compound & case & theory & remark & result \\
\hline
amorphous InGaZnO$_4$ with a surface OH density of 6.9 nm⁻² & band of the O-H stretch of weakly hydrogen-bonded OH bonded to Ga and In (one mode per cell) at the reacting site before the step O-Si(SiCl3)Cl2* + H2O → O-Si(SiCl3)Cl(OH)* + HCl (earlier: Si2Cl6 binds at O-H and loses Cl as HCl; SiCl3 = trichlorosilyl), cell area 1.2 nm² & rev-vdW-DF2 & not checked against measurements; one small patch, and a learned potential made the glass & surface-normal component of the infrared intensity per cell 47 km/mol \\
amorphous SiO$_2$ with a surface OH density of 4.1 nm⁻² & band of the O-H stretch of hydrogen-bonded OH bonded to Si (the higher in wavenumber of 2 such; one mode per cell) at the reacting site before the step O-H* + SiMe3(NC4H8) → O-SiMe2(NC4H8)* + CH4, cell area 1.5 nm² & r2SCAN+rVV10 & not checked against measurements; one small patch, and a learned potential made the glass & surface-normal component of the infrared intensity per cell 0.3 km/mol \\
(2×1) phase of H-covered Si(001) & band of the bend of SiH bonded to B and two Si (mixed with the wag of BH2 bonded to two Si; the lower in wavenumber of 2 such; one mode per cell) at the reacting site after the step BH3(g) + H* → BH2* + H2(g) (at a surface Si atom), cell area 2.4 nm² & rev-vdW-DF2 & not checked against measurements; other bonds also changed, which the equation doesn't show; the product may have lower forms & surface-normal component of the infrared intensity per cell 0.5 km/mol \\
β-Si$_3$N$_4$(0001) with 6.0 NH$_2$/nm² and 6.0 NH/nm² & band of the antisymmetric N-H stretch of NH2 bonded to Mo (mixed with the antisymmetric N-H stretch of weakly hydrogen-bonded NH2 bonded to Si; one mode per cell) at the reacting site after the step N-MoF5* + NH3 → N-MoF4(NH2)* + HF (earlier: MoF6 binds at N-H and loses F as HF; one surface proton had also moved), cell area 1.5 nm² & r2SCAN+rVV10 & not checked against measurements; the product may have lower forms & surface-normal component of the infrared intensity per cell 5.0 km/mol \\
bare molybdenum (110) substrate & band of the antisymmetric deformation of CH3 bonded to Al and Mo (mixed with the antisymmetric deformation of CH3 bonded to Al; the higher in wavenumber of 2 such; one mode per cell) at the reacting site after the step AlMe3 → AlMe2* + Me*, cell area 1.1 nm² & DFT-PBEsol & not checked against measurements; the product may have lower forms & surface-normal component of the infrared intensity per cell 1.9 km/mol \\
adsorbate-free ($\bar{1}$11) face of monoclinic-phase HfO$_2$ & band of the antisymmetric C-H stretch of CH3 bonded to Si (5 modes per cell) at the reacting site after the step SiMe3Cl → SiMe3* + Cl*, cell area 1.3 nm² & DFT-PBEsol & not checked against measurements; the product may have lower forms; rough, from few k-points & per-cell infrared absorption intensity summed over x and y in the surface plane 23 km/mol \\
bare Ru(0001) & band of the rock of CH3 bonded to Ga (the lower in wavenumber of 2 such; 3 modes per cell) at the reacting site after the step GaMe3 → GaMe2* + Me*, 1.0 nm² cell & r2SCAN+rVV10 & not checked against measurements; the product may have lower forms & surface-normal component of the infrared intensity per cell 0.4 km/mol \\
α-Al$_2$O$_3$(0001) (hydroxylated, bridging OH: 15.3 nm⁻²) & band of the symmetric Mo-F stretch of F bonded to Mo (one mode per cell) at the reacting site after the step O-H* + O-MoF5* → (O)2MoF4* + HF (earlier: MoF6 binds at O-H and loses F as HF), cell area 1.4 nm² & rev-vdW-DF2 & not checked against measurements; the product may have lower forms; less sure, as it couples to atoms that were held & surface-normal component of the infrared intensity per cell 41 km/mol \\
bare Rh(111) & band of the in-plane vibration of H bonded to three Rh (the lower in wavenumber of 2 such; one mode per cell) at the reacting site before the step Me* + H* → CH4 (earlier: CH4 dissociates at a bond to H), 1.0 nm² cell & rev-vdW-DF2 & not checked against measurements & surface-normal component of the infrared intensity per cell 0.0 km/mol \\